| Crystal | Case | Functional | Remark | Initial-state Zn 1s core-level shift (CLS) from the mean Zn binding energy in the defect-free film [eV] | Zn 1s binding energy shift in the initial-state approximation, relative to the same atom without the defect [eV] |
|---|---|---|---|---|---|
| low-density amorphous InGaZnO₄ (4.75 g/cm³) | Zn atom (bonded to 4 O; 3.85 Å from the defect) at an O vacancy holding one H (charge -1; as H on metal; the missing O was bonded to 2 In and 1 Ga; nearest metals Ga at 1.6 Å, In at 2.3 Å, Ga at 3.3 Å, In at 3.6 Å and In at 3.7 Å) | r2SCAN | not checked against measurements; a learned potential made the glass; metals trap two of the electrons, and in HSE06 such forms are almost never as stable as charge +1; without the cell's charged background, about 0.2 eV higher per unit of positive charge; with the core hole its sign may differ | -0.58 | -0.38 |